Crystal & Space group & Method & Remark & Total energy with respect to the I4/mmm-ordered phase [meV per atom] \\
\hline
orthorhombic Co$_2$NiSi$_6$ & Cmmm & GFN1-xTB (tight binding) & - & -2.121 \\
orthorhombic AgZr$_2$ & Cmcm & EAM (force field) & doubtful: it relaxed to a cell whose proportions differ from the given one's by over 8% & -0.324 \\
orthorhombic ordered PbS$_{0.75}$Se$_{0.25}$ & Pmmm & GGA-PBE & - & -1.207 \\
orthorhombic Hf$_2$NbN$_3$ & Cmmm & DFT-LDA & doubtful: it includes the strain energy of another functional's geometry & 14.74 \\
orthorhombic ordered Hf$_{0.25}$Zr$_{0.5}$Ti$_{0.25}$N & F222 & DFT-LDA & doubtful: it includes the strain energy of another functional's geometry & -4.202 \\
In3PSb2 & Fmm2 & SCAN & doubtful: it includes the strain energy of another functional's geometry & -0.347 \\
ZrTi2N3 & Cmmm & GGA-PBE & doubtful: it includes the strain energy of another functional's geometry & 9.243 \\